Calculated properties

formula; space group; system; theory; remark; result
vacancy-compensated Gd-doped Pca2₁ Hf0.5Zr0.5O2, Gd on 6.25% of cation sites and vacancies on 1.56% of O sites; -; ε_biax = +1%, (001) film, one Hf15Zr15Gd2O63 SQS, monodomain, axes: 1 long, 3 along P (P = 0 in fluorite); r²SCAN+rVV10; not checked against measurements; "C44 84 GPa; C55 75 GPa; C66 108 GPa"
bare Ru(0001) surface; -; "band of the S-C stretch of CH2 bonded to C and S (mixed with the skeletal bend at Ru bonded to 9 Ru and S; one mode per cell) at the reacting site after the step EtSH → SEt* + H* (EtSH dissociates at a bond to H), 1.0 nm² surface cell"; r²SCAN+rVV10; "not checked against measurements; the product may have lower forms"; absolute IR intensity A per cell (E-field perpendicular to the surface) 0.9 km/mol
the third transition state in the aqueous cleavage of the Si-O bond of Si(OH)2F-OSiH3 (a cluster model of SiO2) by HF with acetic acid; -; "3 further explicit waters, etchant at 1 mol/L, its parts already together, associative path; at this point: Si-O breaks"; B3LYP-D4/C-PCM; -; "length of the Si–O bond to the leaving group 2.217 angstrom; unsigned wavenumber of the imaginary mode 132 cm-1"
InGaZnO4 in the amorphous phase; -; "Ga atom (bonded to 5 O; 3.78 Å from the defect) at an O vacancy (charge +2; the missing O was bonded to 2 In and 1 Zn; nearest metals Zn at 2.1 Å, In at 2.2 Å, In at 2.4 Å, Ga at 3.1 Å and Ga at 3.4 Å)"; r²SCAN; "such values missed their lab check; a learned potential made the glass"; "⁷¹Ga quadrupolar coupling constant C_Q 21.2 MHz; quadrupolar asymmetry 0.22"
gas-phase ion-pair formation e⁻ + Hf(OMe)4(OH2) → Hf(OMe)3(OH2)⁺ + OCH3⁻ + e⁻; -; -; r²SCAN-D4//ωB97X-D3(BJ); not checked against measurements; thermodynamic energy threshold E_thr at 0 K 8.01 eV
P42/nmc-phase HfO2 whose cation sites are 6.25% Sc and whose anion sites are 3.12% F; -; cell and ions relaxed to zero stress, single Hf30Sc2O62F2 SQS cell; HSE06 on r²SCAN+rVV10 geometries; not checked against measurements; calculated energy band gap (counting any defect levels) 6.3 eV
clean α-Al2O3(0001) surface; -; "Si atom (in SiH3; bonded to 3 H, and to O of the surface) of reacted SiH4 (split into SiH3 (on Al and O) and H (on Al)), surface coverage 0.73 nm⁻²"; PBEsol ΔSCF on r²SCAN+rVV10 geometries; "its lab check passed, but had no case like this; other products may be lower"; Si 2p3/2 core-electron binding energy (CEBE) from the adsorbate-free substrate's vacuum level on a scale anchored to one measured line 106.96 eV
bare Mo(110) versus amorphous Si3N4 with surface densities of 4.3 nm⁻² NH2 and 4.3 nm⁻² NH; -; "initial uptake of Mo(CO)6 after the inhibitor CF3COOH (100 Pa; a full layer wherever it stays), 10 Pa precursor partial pressure"; transition-state theory on rev-vdW-DF2//r²SCAN+rVV10 (no better than guessing on published processes); "this method missed its lab check on sticking probabilities; first steps on ideal surfaces, not a film's selectivity; one patch of a glass that a learned potential made; the limits are for a further step that takes 1 s or no time; the slab has a lower form; this approach missed its lab check on selectivity; uptake on Mo(110) is rough; uptake on Si3N4 may be too high"; "lower bound on the orders of magnitude by which uptake is faster on Mo(110) than on Si3N4 at 150 °C -4.9; lower bound on the orders of magnitude by which uptake is faster on Mo(110) than on Si3N4 at 250 °C -6.9; lower bound on the orders of magnitude by which uptake is faster on Mo(110) than on Si3N4 at 350 °C -8.3; upper bound on log10 of the uptake-rate ratio, Mo(110) to Si3N4, at 150 °C -1.0; upper bound on log10 of the uptake-rate ratio, Mo(110) to Si3N4, at 250 °C -1.5; upper bound on log10 of the uptake-rate ratio, Mo(110) to Si3N4, at 350 °C -1.9"
electron-induced dipolar dissociation of gaseous GaI2 into I⁻ and GaI⁺; -; -; ωB97M-V//ωB97X-D3(BJ); not checked against measurements; thermodynamic energy threshold E_thr at 0 K 7.08 eV
tetragonal TiAl (titanium aluminide); P4/mmm; freestanding (001) thin film (t = 0.61 nm), indices of the four-atom cell, 3 atomic layers, both faces Al-terminated, 300 K, current along [1-10]; PBEsol on rescaled r²SCAN geometries; not checked against measurements; "ballistic Landauer conductance per unit width at μ − EF = -0.2 eV 5.23 G₀/nm; ballistic Landauer conductance per unit width at μ − EF = -0.1 eV 4.71 G₀/nm; ballistic Landauer conductance per unit width at μ − EF = +0.1 eV 3.86 G₀/nm; ballistic Landauer conductance per unit width at μ − EF = +0.2 eV 4.21 G₀/nm"
monoclinic gallium(III) oxide; -; Rh_Ga, 4i Wyckoff site, 6 O neighbours, mean distance 2.00 Å; HSE; -; lower limit of the stable charge states 0.00 e
amorphous InGaO_x (In/Ga = 3/1); -; "Ga atom (bonded to 4 O; 3.73 Å from the defect) at interstitial H (charge -1; as H on metal; nearest metals In at 1.8 Å, In at 2.0 Å, Ga at 2.8 Å, In at 3.0 Å and Ga at 3.7 Å)"; LAK on r²SCAN geometries; "such values missed their lab check; a learned potential made the glass; usually not the lowest form at this charge"; ⁷¹Ga quadrupolar coupling constant C_Q -14.7 MHz
monoclinic (P21/c) Hf0.5Zr0.5O2 with Y on 6.25% of the cation sites, compensating vacancies on 1.56% of the O sites and uncompensated vacancies on 3.12% of the O sites; -; stress-free, one quasi-random Hf15Zr15Y2O61 cell; r²SCAN+rVV10; an electronic state is unsure; "mean Bader net atomic charge on yttrium 2.24 e; mean Bader net atomic charge on hafnium 2.62 e; mean Bader net atomic charge on zirconium 2.61 e; mean Bader net atomic charge on oxygen -1.36 e"
amorphous Si3N4 with 4.3×10¹⁴ cm⁻² NH2 and 4.3×10¹⁴ cm⁻² NH; -; "tetrakis(dimethylamido)hafnium adsorbed on a full inhibitor layer of butanoic acid (bound by nPrCOOH + NH2* → C4H7O2* + NH3; 4.3 per nm²), less one molecule per cell,, 1.16 nm² surface unit cell, gas-phase pressure of 10 Pa"; transition-state theory on HSE06-D3(BJ)//r²SCAN+rVV10; "not checked against measurements; one patch of a glass that a learned potential made; the slab has a lower form; with estimated vibrations"; log10(equilibrium coverage) of the molecularly adsorbed species at 250 °C, as a fraction of sites and with reactions neglected -9.0
aqueous Ga-N scission with H3PO4 as the etching species (Ga(OH)2(H2O)-NHGa(OH)2(H2O) cluster for GaN); -; microsolvated by 3 extra waters, 1 mol/L etchant, metal binds the entering ligand first; PBE0-D3(BJ)/SMD//B3LYP-D4; "this method missed its lab check; the change with temperature is unreliable; the metal has fewer neighbors than in many solids, so may react far more easily than its film; the metal may hold too few waters; ωB97M-V's barriers on metals are below measured ones; forms with a further bridge, which can be much lower, were left out"; "per-bond log10 TST rate (rate in s⁻¹) for 1 M etchant at T = 80 °C 3.1; per-bond log10 TST rate (rate in s⁻¹) for 1 M etchant at T = 160 °C 5.0"
perovskite-type SrTiO3 in which zinc replaces 1 of the strontium atoms in 8 formula units; -; stress-free, space group Amm2, pseudocubic axes a ≤ b ≤ c; PBEsol on r²SCAN+rVV10 geometries; not checked against measurements; "mean Z*aa(Sr) 2.45 e; mean Sr BEC along b 2.59 e; average Born effective charge of Sr along the c axis 2.59 e; mean Z*aa(Zn) 2.56 e; mean Zn BEC along b 2.23 e; average Born effective charge of Zn along the c axis 2.23 e"